Simulation summary

crystal; symmetry; case; theory; remark; result
4H-SiC; -; Ti in an interstitial position (Ti_i), 4H polytype, charge +3, spin 1/2, about Cs symmetry, nucleus: Ti with 6 C at 1.96 to 2.42 Å and 6 Si at 2.23 to 2.54 Å, part of the defect and with the most spin; hybrid DFT (HSE06); "transition-metal guests' couplings missed their lab check; much of the isotropic part may be the PAW potential's error; the orbital term is left out, and may be large"; ⁴⁷Ti Fermi contact term a_iso 25.0 MHz
rutile TiO2; -; Ga at the Ti position (Ga_Ti), charge +1, spin 1, about Cs symmetry, nucleus: Ti with 6 O at 1.84 to 2.13 Å, 2.13 Å from the atom with the most spin, mean of 2 alike; r2SCAN on HSE06 geometries; in a test radical the isotropic part was over 25% off the all-electron value; "⁴⁷Ti Fermi contact term a_iso 2.02 MHz; dipolar hyperfine constant T for ⁴⁷Ti (A∥ = a_iso + 2T) -0.11 MHz"
tetragonal SrTiO3; I4/mcm; vacancy of O next to a vacancy of Ti, charge -1, spin 1/2, on the O site with 4 Sr and 2 Ti at a mean 2.49 Å, about C1 symmetry, nucleus: Ti with 6 O at 1.85 to 2.08 Å, 3.94 Å from the atom with the most spin; DD-PBE0 on HSE06 geometries; "this charge is never the stable one; some of the distortion may be the host's own"; "⁴⁷Ti Fermi contact term a_iso 0.75 MHz; dipolar hyperfine constant T for ⁴⁷Ti (A∥ = a_iso + 2T) -0.14 MHz; ⁴⁷Ti quadrupolar coupling constant 6.90 MHz; net unpaired spin inside the atomic Voronoi polyhedron -0.005 electrons"
baddeleyite-type HfO2; -; Ti-vacancy pair (Ti_Hf–Vac_O), charge -1, spin 1/2, on the O site with 3 Hf at a mean 2.08 Å, about C1 symmetry, nucleus: Ti with 6 O at 2.04 to 2.41 Å, part of the defect and with the most spin; hybrid DFT (HSE06); "transition-metal guests' couplings missed their lab check; much of the isotropic part may be the PAW potential's error; the orbital term is left out, and may be large"; ⁴⁷Ti Fermi contact term a_iso 25.8 MHz
wurtzite GaN; P63mc; interstitial Ti, charge +3, spin 1/2, about Cs symmetry, nucleus: Ti with 6 N at 1.83 to 2.68 Å and 5 Ga at 2.46 to 2.58 Å, part of the defect and with the most spin; hybrid DFT (HSE06); "transition-metal guests' couplings missed their lab check; much of the isotropic part may be the PAW potential's error; the orbital term is left out, and may be large"; ⁴⁷Ti Fermi contact term a_iso 40.0 MHz
β-Si3N4; P63/m; Ti on Si's site next to a vacancy of N, charge -2, spin 1/2, on the N site with 3 Si at a mean 1.74 Å, about Cs symmetry, nucleus: Ti with 3 N at 2.00 to 2.02 Å, part of the defect and with the most spin; DD-PBE0 on HSE06 geometries; "transition-metal guests' couplings missed their lab check; much of the isotropic part may be the PAW potential's error; the orbital term is left out, and may be large"; ⁴⁷Ti Fermi contact term a_iso 27.4 MHz